DFT-PBEsol predicts that O3-NaVS2 (R-3m, No. 166) (remark: not the ground state) has a net spin moment of 0.50 μB/atom. PET-OMat-S (machine-learned potential) predicts that Zn7Mg (P-6m2) has a volume of 15.7 Å^3/atom. HSEsol gives a 2D sheet of GeSSe (remark: doubtful: the step to a band edge, which was taken from another method's bands, may not hold here) a calculated band gap Eg of 0.63 eV. DFT (LDA) gives Sc2GaAlN4 (R3m) a ΔHf of -1.65 eV atom⁻¹. DFT-PBE gives SrCN2 (R-3m, No. 166) (lattice parameters set to CaCN2 values) a CBM effective mass of 0.57 m0. DFT-r2SCAN gives RuMo (Cmmm, No. 65) an electronic density of states near the Fermi level (within about 0.2 eV) of 0.964 states/eV per atom. DFT (LDA) gives Ga6P4SbAs (Pm, No. 6) a CBM effective mass of 0.07 m0. GLLB-SC predicts that PbSnO2 (P4mm) (+2% uniaxial strain along [001]) has a calculated band gap Eg of 1.50 eV. DFT-PBEsol predicts that YN (P4/nmm) has a total energy with respect to the NaCl-type structure of 490.4 meV/atom. DFT-PBE gives a sheet of WSSe a calculated Eg (direct) of 1.711 eV. DFT-r2SCAN predicts that ZrHfSi2 (P21/m) has an electronic density of states near the Fermi level (within about 0.2 eV) of 0.221 states/eV per atom. WC predicts that Ti3VSi4 (Pmmm) (+1.5% biaxial strain in the (010) plane) (remark: doubtful: the average over energy may be far from the value at the Fermi level itself, and can even change the other way) has an electronic density of states near the Fermi level (within about 0.2 eV) of 0.676 states/eV per atom. HSE06@PBE gives WMo3Se2Te6 (P3m1) (remark: doubtful: the step to a band edge, which was taken from another method's bands, may not hold here) a calculated Eg (direct) of 1.285 eV. GFN1-xTB (tight binding) gives Sn2Si3Ge5 (R3m) (-2.25% biaxial strain in the (11-20) plane) an elastic strain energy of 9.261 meV/atom and an average of the two in-plane principal stresses (tension taken as positive) of -2.591 GPa. DFT-PBEsol predicts that MgCo3Ni3Sn6 (Cmm2, No. 35) (-0.8% equibiaxial strain in (001)) has an electronic density of states near the Fermi level (within about 0.4 eV) of 0.591 states/eV per atom, a near-EF spin polarization of -5.79 %, a maximum spin magnetic moment on a single atom of 0.452 Bohr magnetons, an elastic strain energy of 1.747 meV/atom and an average of the two in-plane principal stresses (tension taken as positive) of -2.127 GPa. LDA+SOC predicts that NbZn3 (Pm-3m, No. 221) (lattice parameters set to MnZn3 values) has an electronic density of states near the Fermi level (within about 0.2 eV) of 0.297 states/eV per atom and an average Fermi velocity of 6.083 10⁵ m/s. DFT-PBEsol gives ZrCrN2 (P-6m2, No. 187) (remark: not the ground state) an electronic density of states near the Fermi level (within about 0.2 eV) of 0.517 states/eV per atom, an average Fermi velocity of 3.736 10⁵ m/s, a near-EF spin polarization of 26.01 % and a maximum spin magnetic moment on a single atom of 2.629 Bohr magnetons. HSE06@PBE gives cubic LaAlO3 (Pm-3m, No. 221) (-1.5% equibiaxial strain in (001)) a calculated band gap Eg of 4.86 eV. Experiment gives unstrained LaAlO3 (amorphous) a band gap of 5.6 eV. DFT (LDA) predicts that CaNi2Si2 (I4/mmm, No. 139) has an electronic density of states near the Fermi level (within about 0.2 eV) of 0.578 states/eV per atom. DFT-HSE06 predicts that V4AlTe8 (F-43m) has a calculated band gap Eg of 0.00 eV. r2SCAN+D3(BJ)-ATM gives Hf2ZrGe3N8 (P1) (remark: doubtful) a harmonic mean of the directional hole effective masses of 2.619 m0. PET-MAD-S 1.6 (machine-learned potential) predicts that HfZrB2 (P4/mmm) has a volume of 14.4 Å^3/atom. DFT-PBE predicts that SnSiO4 (C2) (+2.4% biaxial strain in the (010) plane, other dimensions held) has a CBM effective mass of 0.64 m0. rev-vdW-DF2 predicts that body-centered cubic Sn (remark: doubtful) has a total energy with respect to the Pm-3m structure of 16.89 meV/atom. PET-MAD-S 1.6 (machine-learned potential) gives CuGaTe2 (P4/mmm, No. 123) a bulk modulus K of 61 GPa. Measurements on CuGaTe2 (chalcopyrite, I-42d) find a bulk modulus of 44 GPa. DFT-PBEsol predicts that LuScB2S6 (R-3, No. 148) has a harmonic mean of the directional hole effective masses of 0.564 m0. DFT-PBEsol predicts that TiNbN2 (P4/mmm, No. 123) has an electronic density of states near the Fermi level (within about 0.4 eV) of 0.459 states/eV per atom. DFT-PBEsol gives MnFeCo2Ni4 (Pmm2, No. 25) (+1.5% equibiaxial strain in (001)) a volume of 10.7 Å^3/atom. PET-OMAD-S (machine-learned potential) predicts that Hg4SnSeTe4 (R3m, No. 160) has a ΔHf of -0.14 eV atom⁻¹. DFT-PBEsol gives Co4BC (I422) (spins ferromagnetic) a ΔHf of 0.04 eV atom⁻¹. PET-MAD-S 1.6 (machine-learned potential) predicts that InGaAlSb3 (P3m1, No. 156) has a c44 of 20.55 GPa. DFT-PBEsol gives delta-WN (P-6m2, No. 187) (-1% equibiaxial strain in (11-20)) an electronic density of states near the Fermi level (within about 0.2 eV) of 0.482 states/eV per atom, an average Fermi velocity of 7.348 10⁵ m/s, an elastic strain energy of 5.305 meV/atom and an average of the two in-plane principal stresses (tension taken as positive) of -8.407 GPa.